Computed values

Formula & Case & Theory & Remark & Reaction energy per added molecule (on going from 2.23 to 2.61 per nm², negative if favourable) [eV] & Reaction energy per added molecule (on going from 2.61 to 3.13 per nm², negative if favourable) [eV] \\
\hline
Si(111), with one OH on each top Si atom & ordered monolayer of the aminosilane C14H16F17NSi (O-H* + R-SiMe2(NMe2) → O-SiMe2R* + HNMe2, R = 1H,1H,2H,2H-perfluorodecyl) & BEEF-vdW on rev-vdW-DF2 geometries & not checked against measurements; a small difference, which magnifies errors & -0.8 & 1.4 \\